First-principles data

formula  space group  case  theory  remark  result
LaPt3Cu2  P6/mmm  neutral Pt interstitial, 36-atom cell, from the pure elements  r²SCAN+SOC  doubtful: it includes the strain energy of another functional's geometry  defect formation enthalpy ΔH_f 1.0 eV
Ca₃Ir₂Si₄  C2/m, #12  Ta on the Ca site (8-fold site), on 1 of 9 sublattice sites  hybrid DFT (HSE06)  -  density of electronic states g(E) within roughly 0.4 eV on either side of the Fermi level 0.316 states/eV per atom
CsRbAgSb  P2₁/m, #11  neutral vacant Cs site, 32-atom host supercell  vdW-DF2  -  net magnetic moment of the simulation cell (spin only) 0.982 μ_B; largest on-site spin moment 0.050 μ_B
IrF3  R-3c  (11-20) surface, 7.4 Å film  r²SCAN+SOC  -  ionization potential 6.7 eV